HSE06 hybrid DFT run on Ga2ScInO6 in R3, -3% biaxial strain in the (0001) plane finished: calculated band gap = 4.80 eV
DFT-LDA run on HfMo₂N₃ in P-6m2, No. 187 finished: calculated band gap = 0.00 eV
HSE06@PBE run on TlBr (thallous bromide), two-dimensional structure, biaxial in-plane strain ε = +3.2% finished: calculated band gap = 3.95 eV
DFT (PBEsol) run on Li3Co2AgO6 in C2/m finished: calculated band gap = 0.00 eV
GW (G₀W₀@PBE) run on OsRuAs₄ in P2/m, No. 10 finished: calculated band gap = 0.89 eV
DFT (PBEsol) run on PbSnSeTe in R3m, No. 160 (remark: doubtful: the gap is so narrow that the bands may be crossed or inverted) finished: calculated band gap = 0.11 eV
DFT (PBEsol) run on RbLaO₂ in R-3m, No. 166 finished: calculated band gap = 3.26 eV
PBEsol0 run on cubic strontium titanium oxide finished: calculated band gap = 3.94 eV [experimental value: band gap = 3.2 eV (298 K)]
GW (G₀W₀@PBEsol) run on TiPtSi in F-43m, No. 216, -1.6% equibiaxial strain in (001) finished: calculated band gap = 1.20 eV
DFT (PBEsol) run on GaAlBN3 in P3m1 finished: calculated band gap = 3.23 eV
DFT (PBEsol) run on HfSnS₄ in Pc, No. 7 finished: calculated band gap = 0.29 eV
vdW-DF2 run on Mg₂PI in R3m, No. 160 finished: calculated band gap = 0.99 eV